First-principles data

corundum-type In2O3 (space group R-3c), +0.75% biaxial strain in the (11-20) plane by GGA-PBEsol (remark: doubtful) => mean high-frequency relative permittivity 5.193, long-wavelength refractive index n<sub>∞</sub> averaged over polarisation directions 2.279 [measured: unstrained In2O3 (bixbyite, Ia-3): electronic permittivity = 4.6; unstrained In2O3 (cubic, Tl2O3 type, Ia-3): refractive index = 2.08 (at 589.3 nm)]
GaBiSbInO6 (space group R3), at 2 GPa by AM05 => computed band-gap energy 3.0 eV
Cu2CdGeSSe3 (space group #8), under an applied pressure of 4 GPa by HSE => cell volume per atom 21 A^3/atom
Zr<sub>2</sub>GeTiO<sub>8</sub> (space group I-4), in the Zr<sub>2</sub>GeSiO<sub>8</sub> lattice by DD-RSH-CAM => computed band-gap energy 6.4 eV
ordered Si<sub>0.5</sub>Sn<sub>0.5</sub> (space group P6<sub>3</sub>mc), biaxial ε<sub>∥</sub> = +1%, (0001) plane by PET-OMAD-S (machine-learned potential) (remark: without LO-TO splitting) => top zone-centre optical mode 338 cm^-1
Ag<sub>3</sub>Cu (space group I4/mmm) by LDA (VWN) => density of states N(E) averaged over approximately E<sub>F</sub> ± 0.2 eV 0.283 states/eV per atom, Fermi-surface average of v<sub>F</sub> 12.48 10⁵ m/s
ordered Cd<sub>0.25</sub>Zn<sub>0.75</sub>Se<sub>0.75</sub>Te<sub>0.25</sub> (space group Cm), uniaxial strain ∥ [001]: +1.5% by r2SCAN+SOC => computed E<sub>g</sub> (direct) 0.666 eV
ordered Hf<sub>1.5</sub>Zr<sub>0.5</sub>N (space group Amm2) by r²SCAN (remark: without LO-TO splitting) => top zone-centre optical mode 557 cm^-1
In<sub>2</sub>ZrF<sub>6</sub> (space group C2/m) by r2SCAN+SOC => cell volume per atom 19 A^3/atom
Sc<sub>2</sub>C (space group Fd-3m), in the Hf<sub>2</sub>C lattice by r²SCAN => density of states N(E) averaged over approximately E<sub>F</sub> ± 0.4 eV 0.617 states/eV per atom
BaCuGa3 (space group I4mm) by DFT-LDA (remark: doubtful: it includes the strain energy of another functional's geometry) => E<sub>f</sub> -0.4 eV/atom
BaHfSb<sub>2</sub> (space group R-3m), in the BaHfAs<sub>2</sub> lattice by r²SCAN => mean NN distance 2.907 angstrom, average of the 3 shortest interatomic distances from the Sb site 2.811 angstrom
Ag4SiGeSe6 (space group Cm) by r2SCAN+D3(BJ) (remark: doubtful: it includes the strain energy of another functional's geometry) => E<sub>f</sub> -0.2 eV/atom
MgScCuZn (space group F-43m) by GGA-PBEsol => stiffness matrix element C44 68.30 GPa, ν<sub>VRH</sub> 0.265, polycrystalline longitudinal sound velocity 5.308 km/s, polycrystalline shear wave velocity 3.003 km/s, Debye temperature Θ<sub>D</sub> from the average sound velocity 391.8 K
KAgCu<sub>2</sub>Br<sub>4</sub> (space group I222) by GGA-PBEsol => lowest zone-center optical phonon frequency (negative if imaginary) 28.63 cm^-1, mean high-frequency relative permittivity 4.253, long-wavelength refractive index n<sub>∞</sub> averaged over polarisation directions 2.062
Sr3ZrAl2O9 (space group P-3m1) by HSEsol => cell volume per atom 12 A^3/atom
Nb<sub>3</sub>Ru<sub>4</sub>Al (space group I4/mmm) by r2SCAN+SOC => E<sub>f</sub> -0.5 eV/atom
EuAgSF (space group P4/nmm) by GGA-PBEsol => E<sub>f</sub> -2.0 eV/atom
MnHfF6 (space group R-3) by GGA-PBEsol => Voigt–Reuss–Hill shear modulus 19.48 GPa, aggregate Young's modulus Y (VRH) 41.45 GPa, stiffness matrix element C11 39.38 GPa, stiffness matrix element C12 -10.31 GPa, stiffness matrix element C13 12.73 GPa, stiffness matrix element C33 46.29 GPa
Y<sub>3</sub>CoAl<sub>3</sub>Si<sub>2</sub> (space group P-62m) by GGA-PBEsol (remark: without LO-TO splitting) => top zone-centre optical mode 345 cm^-1
Hf4PdIn (space group P2/m) by HSEsol+SOC => density of states N(E) averaged over approximately E<sub>F</sub> ± 0.4 eV 0.532 states/eV per atom
HfSi<sub>7</sub> (space group Fm-3m) by r²SCAN => density of states N(E) averaged over approximately E<sub>F</sub> ± 0.2 eV 0.350 states/eV per atom
NaCaClBr<sub>2</sub> (space group Cmcm) by HSE => directional harmonic mean hole mass ⟨1/m<sub>h</sub>*⟩⁻¹ 1.417 m₀, Voigt–Reuss–Hill shear modulus 6.12 GPa, aggregate Young's modulus Y (VRH) 16.59 GPa, highest Γ-point phonon frequency of the simulation cell 231.0 cm^-1, ν<sub>VRH</sub> 0.356, polycrystalline longitudinal sound velocity 3.014 km/s
Ge<sub>2</sub>SnS<sub>2</sub>Te (space group P3m1) by HSE => computed band-gap energy 0.6 eV